- Hf2FeRh (Fm-3m): r2SCAN Hf 5d electron count per atom (filled states) 3.0, occupied Hf 5d band center relative to the Fermi level -2.76 eV, Fe 3d electron count per atom (filled states) 6.9, occupied Fe 3d band center relative to the Fermi level -1.72 eV, Rh 4d electron count per atom (filled states) 8.2, occupied Rh 4d band center relative to the Fermi level -3.58 eV
- Nb₃Sr₂RbO₁₀ (P4/mmm, tetragonal): r2SCAN splitting of the top two valence bands 0.00 eV
- Sr2RhAu3Sn4 (P-4m2): r2SCAN product of resistivity and electron mean free path along the least favourable axis 43.4 ×10⁻¹⁶ Ω m²
- Ir₂MgO₆ (P321, trigonal): r2SCAN (remark: metallic, and in good metals electrons carry most of the heat) bulk-to-shear modulus ratio 1.99, P-wave velocity VP 6.47 km s⁻¹, transverse sound velocity 3.55 km s⁻¹, mean sound velocity vm 3.96 km s⁻¹, Debye temperature 544 K, minimum lattice thermal conductivity κ_min 1.6 W/(m K)
- BaFeSn2F8 (P-1): r2SCAN+U hull distance 80 meV/atom, volumetric mass density 4.94 g cm⁻³, ΔHf (incl. SOC) -2.830 eV/atom
- CaIn6Ga (P4/mmm): r2SCAN ε2^inter(0.5 eV) 148, ε2^inter(0.75 eV) 91, ε2^inter(1 eV) 63, ε2^inter(1.25 eV) 62, ε2^inter(1.5 eV) 42, ε2^inter(2 eV) 17
- La₃PS₂ (Immm, orthorhombic): r2SCAN+rVV10 DOS at the Fermi level 0.41 per eV per atom
- Zr5NbMn6 (Immm): r2SCAN principal component of the electric field gradient at the niobium site -2.25 ×10²¹ V/m², asymmetry parameter of the electric field gradient at Nb 0.35, Nb quadrupolar coupling constant CQ (absolute value) 17.4 MHz, highest-frequency Nb NQR line 2.87 MHz
- WCrLaCaO₆ (Pc, monoclinic): r2SCAN+U elastic stiffness C44 74.6 GPa, elastic stiffness C55 51.6 GPa, elastic stiffness C66 104 GPa, elastic stiffness C15 -1.0 GPa, elastic stiffness C25 6.9 GPa, elastic stiffness C35 5.9 GPa
- Ti4GaP (P4/mcc): r2SCAN Ti 3d projected DOS at the Fermi level (states/eV per Ti atom) 0.59, Ga 4s projected DOS at the Fermi level (states/eV per Ga atom) 0.013, Ga 4p projected DOS at the Fermi level (states/eV per Ga atom) 0.18, P 3p projected DOS at the Fermi level (states/eV per P atom) 0.060
- C₇H₈N₂O (C2/c, monoclinic): r2SCAN+rVV10 C 2p electron count per atom (filled states) 2.7, C 2p-band center vs. VBM (occupied states) -5.07 eV, H 1s electron count per atom (filled states) 0.7, H 1s-band center vs. VBM (occupied states) -5.74 eV, O 2p electron count per atom (filled states) 4.7, O 2p-band center vs. VBM (occupied states) -2.96 eV
- La3O2N (Fddd): r2SCAN average net Bader charge per La atom 1.61 e, average net Bader charge per O atom -1.48 e, average net Bader charge per N atom -1.87 e
- Zn₃Zr₃Hf₂ (Immm, orthorhombic): r2SCAN Re εr at 633 nm wavelength 1.8, imaginary permittivity ε″ at 633 nm 23
- Y3Ga4Ge2 (P-62m): r2SCAN computed energy gap 0.00 eV
- UK₂O₂Se₂ (C2/m, monoclinic): HSE06 computed minimum direct band gap 2.31 eV, computed SOC-corrected band gap 1.92 eV, computed lowest direct bandgap including spin-orbit interaction 1.96 eV
- tungsten tetrachloride (WCl₄) (P-1, triclinic): r2SCAN+U+rVV10 elastic stiffness C11 30.0 GPa, elastic stiffness C12 12.0 GPa, elastic stiffness C13 11.1 GPa, elastic stiffness C22 45.2 GPa, elastic stiffness C23 11.7 GPa, elastic stiffness C33 27.7 GPa